Calculated properties

| compound | symmetry | case | functional | remark | result |
|---|---|---|---|---|---|
| tetragonal PbTiO3 | P4mm | S on O's site, on the 1b site with 1 Ti neighbours at a mean 1.76 Å, with the pure elements as reservoirs | HSE06 hybrid DFT | an unsure finite-size correction; not checked against measurements | formation energy in the +6 charge state with the Fermi level at the valence band maximum -0.13 eV |
| (0001)-oriented 4H-SiC bearing a single OH on every first-layer Si, following ligand exchange of OH for Cl at an areal density of 3.1 × 10¹⁴ cm⁻² | - | surface unit cell of 0.98 nm² | r²SCAN+rVV10 | on the hexagonally stacked one of this polytype's two terraces; the starting surface has a lower form | initial mean Bader charge of surface Si later bonded to 1 added Cl 3.02 e; mean Bader charge of surface Si bonded to 1 added Cl, after modification 2.92 e; ⟨d(Si–C)⟩ of the intact back bonds before modification for surface Si bonded to 1 of the added Cl atoms 1.877 Å; mean Si–C back-bond length after modification, intact back bonds of surface Si bonded to 1 added Cl 1.872 Å |
| clean Cu(111) surface | - | Br atom (bonded to Al, and to 2 Cu of the surface) of intact adsorbed AlBr3, at a coverage of 1.14/nm² | RPBE ΔSCF on r²SCAN+rVV10 geometries | not checked against measurements | chemical shift of the bromine 3d5/2 binding energy relative to bromine bonded to aluminum in AlBr3 vapour, corrected by adding the work function of the adsorbate-free surface -2.69 eV |
| α-molybdenum disilicide | - | palladium-for-molybdenum substitution | RPBE | not checked against measurements | lowest eigenvalue of the elastic dipole tensor (positive for lattice expansion) 1.8 eV; second-largest principal component of the elastic dipole tensor (positive if the defect expands the lattice) 4.3 eV; largest principal value of the elastic dipole tensor (positive for lattice expansion) 4.3 eV |
| transition state for conversion of Al(CH3)2Cl and HI into Al(CH3)ClI and CH4 by homogeneous vapor-phase protonolysis | - | via the spin-singlet route | ωB97X-D3(BJ) | - | imaginary frequency magnitude 671 1/cm; d(Al–H) of the additional bond between the reactants 1.93 Å; Mayer bond order (MBO) of the additional Al–H bond linking the reactants 0.13; q_Hirshfeld (first reactant fragment) -0.08 e |
| ferroelectric Pca2_1 Hf0.5Zr0.5O2(001) film sandwiched between Mo(110) electrodes under short-circuit conditions | - | 8 cation planes thick, ordered alloy, bcc Mo strained to fit the film, abrupt single-domain model, polarization counted from cubic fluorite, with 1/2 H added for each outermost cation at its top interface, polarized away from the top interface, planes counted from the interface that the polarization points away from | r²SCAN+rVV10 | not checked against measurements | average Bader charge of the cations in cation plane 7 2.66 e; average Bader charge of the cations in cation plane 8 2.27 e |
| rutile TiO2 | - | (111) film at -0.5% biaxial strain, space group C2/m | DFT (PBEsol) | not checked against measurements; its symmetry isn't settled | elastic strain energy relative to the stress-free state 1.9 meV per formula unit; average in-plane stress σ_avg (> 0 for tension) -2.0 GPa |
| H3PO4-assisted hydrolysis of the Si–N bond in the silicon oxynitride cluster model Si(OSiH3)3-NHSiH3 in aqueous solution | - | explicit solvation by 3 further H2O, 1 mol dm⁻³ etchant, by an associative mechanism | ωB97M-V/C-PCM//B3LYP-D4 | this method missed its lab check | Gibbs free energy of the product complex relative to the separated reactants at 25 °C -10.6 kJ/mol |
| In-Ga-Zn oxide (amorphous, 5:1:6 metal atomic ratio) | - | O atom (neighbours Zn at 1.89 Å (which has 4 O), Zn at 1.91 Å (4 O), Zn at 2.07 Å (3 O), In at 2.21 Å (7 O); 2.88 Å from the defect) at an O vacancy (charge 0; the missing O was bonded to 1 In and 3 Zn; nearest metals In at 1.5 Å, Zn at 1.5 Å, Zn at 2.4 Å, Zn at 2.9 Å and In at 3.5 Å) | HSE06 on r²SCAN geometries | such values missed their lab check; a learned potential made the glass; it may ionize in a larger cell; the sign means little, as η is near 1 | ¹⁷O QCC (C_Q) 2.53 MHz; asymmetry parameter of the nuclear quadrupole interaction 0.89 |
| crystalline Si3Ge (P-4m2) with 7.5×10²⁰ cm⁻³ of In impurities at 6.25% Ge-site occupancy | - | ordered alloy, periodically repeated neutral dopants, lattice constants fixed at the undoped r2SCAN values, no SOC | LAK on r²SCAN geometries | not checked against measurements | valence-band shift ΔE_v relative to the undoped crystal, aligned at the host cores 0.172 eV; Bloch character retained by the valence band edge 89 %; fraction of the valence band edge state on indium 6.6 %; conduction-band shift ΔE_c relative to the undoped crystal, aligned at the host cores 0.061 eV; spectral weight retained by the conduction band edge 97 %; In-projected weight of the conduction-band edge 2.5 % |
| reaction Zn(Me-amd)(C2H5)* → Zn(Me-amd)* + C2H5* on Ru(0001) | - | Me-amd: N,N'-dimethylacetamidinate | rev-vdW-DF2 | this method missed its lab check; no saddle, as the path falls straight to the products; a reactant or product has no intact minimum | E_max of the proposed path vs. gas-phase reactant -2.90 eV |
| gas-phase ion-pair formation e⁻ + InMe2(Me-amd) → InMe(Me-amd)⁺ + CH3⁻ + e⁻ | - | Me-amd: N,N'-dimethylacetamidinato | PBE0-D3(BJ)//ωB97X-D3(BJ) | not checked against measurements | E_th (thermochemical, 0 K) 8.15 eV |
| Si3N4 | - | recoiling N atom, β-Si3N4 structure, off the threefold axes, bonded to 3 Si, 182-atom cell at 0 K, kicked about 3° off [11-20], 60° from pointing at a bonded neighbour, on a line that passes 1.4 Å from the N atom 2.5 Å ahead | r²SCAN molecular dynamics | not checked against measurements; from the kinematics of one head-on collision with a free atom | minimum incident H ion energy to transfer the threshold displacement energy (any surviving defect) 94.6 eV; minimum incident He ion energy to transfer the threshold displacement energy (any surviving defect) 34.3 eV; minimum incident B ion energy to transfer the threshold displacement energy (any surviving defect) 24.1 eV; minimum incident F ion energy to transfer the threshold displacement energy (any surviving defect) 24.3 eV; minimum incident Ar ion energy to transfer the threshold displacement energy (any surviving defect) 30.8 eV; minimum incident As ion energy to transfer the threshold displacement energy (any surviving defect) 44.6 eV |
| low-density amorphous InGaZnO4 (5.53 g/cm³) | - | O atom (bonded to 1 In, 1 Ga and 2 Zn; 3.61 Å from the defect) at interstitial H (charge -1; as H on metal; nearest metals Zn at 1.7 Å, In at 1.9 Å, Zn at 2.9 Å, In at 2.9 Å and In at 3.4 Å) | HSE06 on r²SCAN geometries | such values missed their lab check; a learned potential made the glass; usually not the lowest form at this charge | ¹⁷O QCC (C_Q) -3.81 MHz |
| Pca2₁ ZrO2 with 3.12% La on cation sites and 1.56% F on anion sites | - | no applied stress, one SQS realization with cell contents Zr31LaO63F | r²SCAN+rVV10 | not checked against measurements | a lattice parameter 5.287 Å; lattice constant b 5.083 Å; lattice constant c 5.106 Å |
| metal-ferroelectric-metal stack of (001)-oriented P4mm BaTiO3 and Ir(001) electrodes at zero bias | - | 16 cation planes thick, ending in TiO2 below and BaO above, fcc Ir strained to fit the film, abrupt single-domain model, at the bottom electrode | RPBE on r²SCAN+rVV10 geometries | the same calculation in r2SCAN+rVV10 missed its lab check; carriers spilled into the film in r2SCAN+rVV10, so barriers and fields reflect a pinned band edge, not the interface; includes any change in the interface's bonding | change in the interfacial barrier E_C − E_F on ferroelectric switching (P away from minus toward the electrode) 0.58 eV |